DFT results

r2SCAN run on In2Pt2Sr (I4/mmm) finished: interband ε2 (3 eV) = 8.5, interband ε2 (5 eV) = 4.9
r2SCAN run on NbNi2Pd (Pmmn) finished: absorption of a small sphere in water (400 to 700 nm) = 7.7 μm²/μm³, absorption of a small sphere in water (700 to 1350 nm) = 3.1 μm²/μm³
r2SCAN run on AgAsSe2 (P4mm) finished: electrons per atom (filled shells, Ag 4d) = 9.8, band centre from the Fermi level (filled shells, Ag 4d) = -3.73 eV, electrons per atom (filled shells, As 4s) = 1.9, band centre from the Fermi level (filled shells, As 4s) = -10.92 eV, electrons per atom (filled shells, As 4p) = 2.9, electrons per atom (filled shells, Se 4p) = 4.5
HSE06 run on Al4O8RaSr (Imm2) finished: calculated least direct gap = 6.32 eV, calculated band gap with spin-orbit coupling = 5.98 eV, calculated least direct gap with spin-orbit coupling = 6.31 eV
r²SCAN+rVV10 shifted to the HSE06 gap run on (NS2)(AsF6) (C2/m) finished: refractive index at long wavelengths = 1.92, electronic permittivity = 3.69, refractive index at 589 nm = 2.10, birefringence at long wavelengths = 1.028, birefringence at 589 nm = 1.379, onset of direct absorption at 1 per μm = 3.33 eV
r2SCAN run on Mo4O3Zr9 (P63/mmc) (remark: metallic, and in good metals electrons carry most of the heat) finished: bulk over shear modulus = 2.29, longitudinal sound speed = 5.88 km/s, transverse sound speed = 3.09 km/s, mean sound speed = 3.45 km/s, Debye temperature = 398 K, minimum lattice thermal conductivity = 1.0 W/(m K)
r2SCAN run on La7Pt4Rh (Cm) (remark: metallic, and in good metals electrons carry most of the heat) finished: bulk over shear modulus = 3.69, longitudinal sound speed = 3.00 km/s, transverse sound speed = 1.34 km/s, mean sound speed = 1.51 km/s, Debye temperature = 146 K, minimum lattice thermal conductivity = 0.33 W/(m K)
r2SCAN run on Ga4MgPd2Sr (R-3m) finished: energy of formation = -0.53 eV/atom
r2SCAN run on MoPdPt14 (P4/mmm) finished: unscreened plasma energy of free electrons = 4.54 eV, least unscreened plasma energy over polarisations = 3.83 eV, plasmonic quality −ε1/ε2 at 633 nm = 0.96, sunlight absorbed by an opaque piece = 21 %, daylight through a 10 nm film = 14 %, width of hyperbolic range = 0.00 eV
r²SCAN+rVV10 run on Na2PaPb3Se6 (C2/m) finished: calculated band gap = 0.85 eV
r2SCAN run on Cu3TeS4 (Pmn21) finished: states at the Fermi level = 0.69 per eV per atom
r2SCAN run on MgTaN2 (I41/amd) finished: quadrupole coupling size (Ta) = 731 MHz, highest NQR line (Ta) = 157 MHz, field gradient Vzz (N) = 1.53 ×10²¹ V/m², field gradient's asymmetry (N) = 0.15, quadrupole coupling size (N) = 0.754 MHz, highest NQR line (N) = 0.594 MHz